DFT results

## hexagonal NNaSn (P6₃mc, no. 186)
DD-r²SCANH with spin-orbit coupling results
calculated bandgap energy: 2.15 eV

## hexagonal Pt₃Y₇ (P6₃mc, no. 186)
r²SCAN results
largest site-resolved magnetic moment: 0.21 μB
saturation magnetization: 0.11 T
Fermi-level spin polarization magnitude: 24 %

## cubic niobium monohydride (Fm3̄m, no. 225)
r²SCAN results
net magnetization: 0.00 μB per atom

## TaNbS4 (P-6m2), wavelength: 633, thickness: 10
r²SCAN results
chroma C*: 11
solar absorptivity of a planar surface: 68 %
T_vis (daylight, 10 nm thick film): 69 %
width of the spectral range with hyperbolic behavior: 0.00 eV
633 nm reflectivity contrast between light polarizations: 4 points

## monoclinic B₄C₄Lu₆O₂₂ (C2/c, no. 15)
r²SCAN results
average volume per atom: 13.0 Å³/atom

## Li2Rh3PdBi3 (P63/mcm)
r²SCAN+rVV10 results
average volume per atom: 17.5 Å³/atom

## RbBaInAs2 (Cmc21)
HSE06 results
calculated bandgap energy: 0.70 eV

## CsTlO2 (R-3m)
r²SCAN results
remark: without LO-TO splitting
highest optical phonon frequency at Γ: 412 cm⁻¹